Computed values

- substitutional Si on the Se site in freestanding 2H-MoSe₂ monolayer: r2SCAN+rVV10 (remark: a lower bound, as the guest's own compounds aren't counted; not checked against measurements) E^f(q = 0) at the Mo-rich limit, Si chemical potential set by bulk Si in the diamond structure 1.90 eV, E^f(q = 0) at the Se-rich limit, Si chemical potential set by bulk Si in the diamond structure 2.92 eV
- V-for-W substitution in 4% biaxially tensile-strained freestanding monolayer 2H-WS₂: r2SCAN+rVV10 (remark: a lower bound, as the guest's own compounds aren't counted; not checked against measurements) formation energy at q = 0 under tungsten-rich conditions with body-centered cubic vanadium as the V source -0.35 eV, formation energy at q = 0 under sulfur-rich conditions with body-centered cubic vanadium as the V source -2.74 eV
- a vacancy of Zr in free-standing monolayer ZrNCl (β): r2SCAN+rVV10 (remark: not checked against measurements) ΔH_f for q = 0 with hcp Zr as the reservoir 10.77 eV
- interstitial O inside the layer in free-standing monolayer 2H-MoS2: HSE06 (remark: the same atoms are lower as another defect; not checked against measurements) E^f[D^0] with O₂(g) as the reservoir 1.66 eV
- Nb on Zr's site in free-standing monolayer 1T-ZrSe2: HSE06 (remark: a lower bound, as the guest's own compounds aren't counted; not checked against measurements) formation energy at q = 0 under zirconium-rich conditions with body-centered cubic niobium as the Nb source 2.26 eV, formation energy at q = 0 under selenium-rich conditions with body-centered cubic niobium as the Nb source -2.44 eV
- vacancy of S in free-standing monolayer PdS2 (pentagonal): r2SCAN+rVV10 (remark: not checked against measurements) ΔH_f for q = 0 with α-S as the reservoir 2.12 eV, neutral defect formation energy (S-rich) 2.12 eV, neutral defect formation energy (Pd-rich) 1.79 eV
- substitutional defect Sb_Se in an unsupported 1T-PtSe₂ sheet one monolayer thick: rev-vdW-DF2 (remark: not checked against measurements) E_f (q = 0) vs. solid Sb and solid Se 0.96 eV
- free-standing hexagonal BN monolayer with one B atom replaced by Si: HSE06 (remark: depends on the cell's size; a lower bound, as the guest's own compounds aren't counted; not checked against measurements) E^f(q = 0) at the B-rich limit, Si chemical potential set by bulk Si in the diamond structure 3.10 eV, E^f(q = 0) at the N-rich limit, Si chemical potential set by bulk Si in the diamond structure 0.43 eV
- substitutional Cu on the Se site in freestanding 2H-WSe₂ monolayer: r2SCAN+rVV10 (remark: a lower bound, as the guest's own compounds aren't counted; not checked against measurements) neutral dopant formation energy in W-rich conditions with fcc Cu as the dopant reference 2.97 eV, neutral dopant formation energy in Se-rich conditions with fcc Cu as the dopant reference 3.78 eV
- NH-substituted 1T-SnS₂ single layer, NH on the S sublattice, free-standing: HSE06 (remark: a lower bound, as the guest's own compounds aren't counted; not checked against measurements) E_form (neutral), Sn-rich, N from N₂(g) and H from H₂(g) -0.23 eV, E_form (neutral), S-rich, N from N₂(g) and H from H₂(g) 0.45 eV
- substitutional defect C_Se in an unsupported 1T-SnSe₂ sheet one monolayer thick: rev-vdW-DF2 (remark: depends on the cell's size; the same atoms are lower as another defect; not checked against measurements) formation energy when neutral (from graphite and solid Se) 3.88 eV
- adatom of S on the S face on free-standing monolayer MoSSe (Janus 2H): rev-vdW-DF2 (remark: not checked against measurements) ΔH_f for q = 0 with α-S as the reservoir 1.02 eV
- Se adatom on free-standing monolayer GaSe: HSE06 (remark: the same atoms are lower as another defect; not checked against measurements) neutral defect formation energy relative to bulk Se 1.51 eV, neutral defect formation energy (Ga-rich) 2.93 eV, neutral defect formation energy (Se-rich) 1.51 eV
- B on Te's site in free-standing monolayer 2H-MoTe2: HSE06 (remark: not checked against measurements) formation energy when neutral (from α-B and solid Te) 2.56 eV
- H on S's site in free-standing monolayer 1T-PtS2: rev-vdW-DF2 (remark: a lower bound, as the guest's own compounds aren't counted; not checked against measurements) neutral dopant formation energy in Pt-rich conditions with H₂(g) as the H reference 1.43 eV, neutral dopant formation energy in S-rich conditions with H₂(g) as the H reference 1.92 eV
- substitutional defect Re_Hf in an unsupported 1T-HfS₂ sheet one monolayer thick: HSE06 (remark: a hybrid suits the metal reservoir poorly; a lower bound, as the guest's own compounds aren't counted; not checked against measurements) formation enthalpy of the neutral defect, ΔH_f(q = 0), Hf-rich, Re chemical potential set by hcp Re 4.63 eV, formation enthalpy of the neutral defect, ΔH_f(q = 0), S-rich, Re chemical potential set by hcp Re -0.68 eV